First-principles data

Calculations on 1T-MoSe2 with HSE06+D3(BJ) yield a calculated band gap of 0.0 eV. When MoSe2 (2H, P63/mmc) is measured, the band gap is 1.1 eV (indirect). With hybrid DFT (HSE06), we obtain for PbZrF6 (Cmme) a calculated band gap of 6.6 eV. Calculations on PbSnS2 (Amm2) (+1% biaxial strain in the (001) plane, other dimensions held) with RS-DDH yield a calculated band gap of 1.1 eV. When unstrained PbSnS2 (Pnma) is measured, the optical gap is 1.05 eV. Calculations on SnPb4Se5 (R-3m) with hybrid DFT (HSE06) yield a calculated band gap of 0.6 eV.